Crystal; Space group; Case; Method; Remark; Mean distance to the nearest neighbour [Å]; Distance between the film's outermost nuclei [Å]; Shortest distance between two atoms [Å]
Hg3SeTe2; I-4m2; (100) surface, 6.8 Å film; PBEsol; -; 2.706; 5.044; 2.621
Sc3CP; Cmcm; (110) surface, 13.3 Å film; r²SCAN; -; 2.305; 12.23; 2.095
(1 1 0)-oriented TiMnIrGe surface; F-43m; film 4.2 angstroms in thickness; PBEsol; doubtful; 2.464; 2.491; 2.418
(1 1 0)-oriented AgZn4 surface; I4/m; film 13.0 angstroms in thickness; r²SCAN; -; 2.646; 11.92; 2.597